Calculated properties

Task: estimate the r2SCAN + Kubo-Greenwood on PBEsol geometries result for randomly distributed substitutional Ti on Si sites in TiSi₂ in Cmcm (c = 3.0/100 per lattice site, or 5% relative to Si sites only, static ions, directional average) (remark: not checked against measurements).
Answer: residual resistivity 114 μΩ cm and residual resistivity per defect concentration 38 μΩ cm per % of sites